Calculations on Al interstitial migration in lithium tantalate (LiTaO3) (R3c) (rhombohedral, +3 charge state) with DFT-HSE06 yield a migration energy for two-dimensional diffusion in the (0 0 1) plane of 2.39 eV.
With DFT-r2SCAN, we obtain for a neutral Co vacancy in CoTi2S4 (C2/m) (Co-rich) a formation enthalpy of 0.18 eV.
With r2SCAN+U, we obtain for a neutral vacancy on the Ba sublattice in BaCrF6 (C2/m) (in the barium-rich limit) a change in net magnetic moment of -2 μB.
Calculations on the (001) surface of CaAu2Si2 (I4/mmm) (ending in half a plane of Au over Si) with DFT-r2SCAN yield a surface energy per unit area of 1.18 J m⁻².
Calculations on the YAgS2(100) surface (Pnma) (outermost layer S, subsurface Y) with DFT-r2SCAN yield a displacement of surface sulfur atoms away from the middle of the slab of 0.04 angstrom.
With DFT-r2SCAN, we obtain for the (100) surface of BaBi2F8 (C2/m) (ending in 2 F over F) an occupied surface-state energy relative to the VBM of 0.11 eV and a direction-averaged surface stress (tensile positive) of 0.9 N/m.
Calculations on a substitutional F impurity at the I site in bismuth iodide (BiI3) (P-31m) (host decomposition products as atomic reservoirs) with r2SCAN+rVV10 with HSE06 band edges (remark: further charges may be stable) yield an energy of defect formation with the Fermi level at the gap centre of 0.59 eV.
With DFT-r2SCAN, we obtain for the ErCu4Au(110) surface (F-43m) (outermost layer 2 Cu, subsurface ErCu2Au and, on the other side, outermost layer ErCu2Au, subsurface 2 Cu) an averaged surface energy E_surf of 1.68 J m⁻² and an isotropic part of the mean tensile surface stress of 1.3 N/m.